Computed values

formula, space group, system, method, remark, result
monoclinic NbZrHf₂S₈, Pm, "ultrathin sheet, 2 layers", r2SCAN+D3(BJ), -, DOS near EF (about ±0.2 eV) 0.329 states/eV per atom
NiRhF6, P312, "neutral F vacancy, 24-atom cell", HSE12s, doubtful, calculated largest energy gap near the Fermi level 1.773 eV; calculated energy separation between the highest filled and lowest empty states 1.334 eV; net magnetic moment of the simulation cell (spin only) 6 μB; maximum local spin moment 1.823 μB
rhombohedral CuKCl₂, R3̄m, -, r²SCAN, -, calculated band-gap energy 3.43 eV
monoclinic TaSrF₇, P2₁/m, "(010) slab, 10.8 Å film", HSE12s, -, ionization potential (IP) 11.40 eV
triclinic Pb₇S₃Se₃Te, P1, "neutral missing selenium atom (site 2 of 3), 28-atom cell, from the pure elements", r²SCAN, -, defect formation energy 2.57 eV
ScZnSn, Pnma, "neutral Sn vacancy, 24-atom cell, from the pure elements", r2SCAN+SOC, doubtful: it includes the strain energy of another functional's geometry, defect formation energy 1.30 eV
hexagonal Ni₂PdCo, P6̄m2, "(112̄0) slab, 5.1 Å film", GGA-PBEsol, -, net spin moment 0.88 μ_B/atom
trigonal Zn₂Au₂LaBa, P3̄m1, -, r²SCAN, -, a 4.628 Å; lattice constant c 8.319 Å
cubic VRb₂Br₆, Fm3̄m, -, LDA, -, DOS near EF (about ±0.4 eV) 0.428 states/eV per atom; spin polarisation of the electronic states near the Fermi level 94.74 %; maximum local spin moment 1.046 μB
PbSnSTe, P21/m, "(010) surface, 8.6 Å film", LAK, -, ionization potential (IP) 4.61 eV
orthorhombic CuLuO₃, Pnma, "(100) slab, 6.1 Å film", HSE, -, E_surf 1.01 J m-2
tetragonal Au₃TiMg₂, P4/mmm, -, r²SCAN, -, a 3.155 Å; lattice constant c 10.46 Å; ρ_calc 10.96 g/cm^3; average nearest-neighbour interatomic distance 2.828 Å; shortest interatomic distance 2.823 Å
Rb2SrSn2Se4, C2/m, "(010) surface, 6.3 Å film", r²SCAN, -, calculated smallest valence-to-conduction band gap at the same k-point 1.962 eV
AgNi5Se8, I-4m2, "neutral Ag-on-Ni antisite (6-fold site), 28-atom cell", HSE, -, DOS near EF (about ±0.4 eV) 0.482 states/eV per atom
monoclinic AgAs₂, P2₁/c, -, sX-LDA, -, calculated smallest valence-to-conduction band gap at the same k-point 1.007 eV
NbPd2, Immm, "Bi substituting for Nb, 1 in 9", GGA-PBEsol, -, substitution energy E_sub 1.56 eV